Computed values

indium aluminum arsenide (In2AlAs3) [C222]
functional: r²SCAN
remark: doubtful: it includes the strain energy of another functional's geometry
E_f: -0.46 eV per atom

CrMnPGe [P3m1]
functional: r²SCAN
remark: not the ground state
DOS within ~0.2 eV of EF: 0.536 states/eV per atom
mean magnitude of the group velocity on the Fermi surface: 2.523 10⁵ m/s
degree of spin polarisation around EF: -42.75 %
largest local magnetic moment (spin contribution): 2.272 μ_B

C14 HfAl2 [P63/mmc], +1% biaxial strain in the (0001) plane
functional: SCAN
remark: doubtful: the average over energy may be far from the value at the Fermi level itself, and can even change the other way
DOS within ~0.4 eV of EF: 0.341 states/eV per atom

trirutile magnesium ditantalate, [001] axis strained uniaxially by +1.2%
functional: PBEsol
directionally averaged hole effective mass (harmonic mean): 1.907 mₑ
E(ε) − E(0): 1.548 meV atom⁻¹
stress along the uniaxial loading direction (positive for tension): 3.794 GPa

cadmium chromium manganese oxide (CdCrMnO4) [C2/c], shear strain of +3.6% between the [100] and [010] directions
functional: AM05
magnetic moment: 0.00 μB/atom

Fe-Pd-Pt-Ni compound Fe4Pd2PtNi [C2/m]
functional: PBE
average distance from the Pd site to its 12 nearest neighbors: 2.657 Å

lead tin selenide (PbSnSe2) [R-3m]
functional: LDA
VRH shear modulus G: 35.70 GPa
isotropic Young's modulus in the Voigt–Reuss–Hill (VRH) scheme: 89.16 GPa
single-crystal elastic constant C11: 104.2 GPa
single-crystal elastic constant C12: 27.98 GPa
single-crystal elastic constant C13: 44.95 GPa
single-crystal elastic constant C33: 88.29 GPa

epsilon-elemental iron
functional: r²SCAN
lowest ω_opt(Γ) (< 0 if imaginary): 246.2 cm-1